Simulation summary

Ni5Si in P-62m, +1.5% uniaxial strain parallel to [11-20]; PET-MAD-S 1.6 (machine-learned potential); energy relative to the unstrained cell: 1.580 meV/atom; uniaxial stress, positive in tension: 3.241 GPa
Ga3In4As4Sb3 in R3m, under 4 GPa pressure; PBEsol (remark: doubtful: the gap is so narrow that the bands may be crossed or inverted); calculated smallest direct gap: 0.074 eV
NiCl2 in P2_1/c, using the PdCl2 cell parameters; optPBE-vdW; bulk modulus: 13 GPa; vs lab value: unstrained NiCl2 (R-3m): bulk modulus 25.3 GPa
Ca2Al3Ga5 in Pm; PBEsol; volume: 19.8 Å³/atom
CsInTlBi in R3m, using the CsLiTlBi cell parameters; r²SCAN; hole mass (harmonic mean over directions): 0.140 m_e
antiperovskite Lu3AlC; PET-OMat-S (machine-learned potential); bulk modulus: 87 GPa
CdHgSi2P4 in I-4; HSE06; mean electron mass: 0.40 m_e
KAu2P in I-42d; PBEsol; mean electron mass: 0.11 m_e